DFT results

SrIr6SiAs3 in P-6m2 was studied in SCAN+rVV10, where its D(E) averaged from about 0.4 eV below to about 0.4 eV above E_F equals 0.383 states/eV per atom.

A neutral Nb interstitial in Mg2Nb2O7 in P-1 (44-atom cell, from the pure elements) was studied in PBEsol, where its E_f equals 1.72 eV.

Mg2Ge2SeS2Te3 in Cm, monoclinic was studied in r²SCAN, where its enthalpy of formation equals -0.42 eV/atom.

Cr2WMoN4 in P3m1 was studied in PET-OMAD-S (machine-learned potential), where its bulk modulus equals 340 GPa.

Within HISS+SOC, the lanthanum lead iodide La2PbI2 in P-3m1, trigonal is found to have a theoretical lowest direct band-gap energy E_dir of 0.653 eV.

Within LDA, the (110) surface plane of Cr3Pd2 intermetallic in I4/mmm, tetragonal (7.8 Å film) (remark: doubtful: the cells may be in different spin or electronic states, so their differences needn't come from the stated change) is found to have a work function φ of 5.11 eV.

Within rVV10+SOC, the (001) surface of NbVB in I4/mmm (13.0 Å film) is found to have a surface energy of 3.26 J/m².

Within r²SCAN, the francium indium oxide FrInO2 in I-42d, tetragonal is found to have an enthalpy of formation of -1.63 eV/atom.

The (100) surface plane of strontium chromium nickel phosphide SrCrNiP2 in I-4m2, tetragonal (11.4 Å film) was studied in LDA (remark: doubtful: it includes the strain energy of another functional's geometry), where its surface energy equals 1.76 J/m².

Within mBEEF, the (11-20) surface of NbCu2 in P6/mmm (10.6 Å film) is found to have a D(E) averaged from about 0.2 eV below to about 0.2 eV above E_F of 0.723 states/eV per atom.

Within r²SCAN, a neutral scandium monovacancy (VSc) (site 3 of 3) in Sc5Ag4In intermetallic in P4/mmm, tetragonal (40-atom cell) is found to have a maximum host-atom displacement Δr_max of 0.218 Å.

Within PBEsol, a neutral copper monovacancy (VCu) (site 2 of 2) in Pd2Cu3 intermetallic in C2/m, monoclinic (30-atom cell) is found to have a D(E) averaged from about 0.4 eV below to about 0.4 eV above E_F of 0.485 states/eV per atom.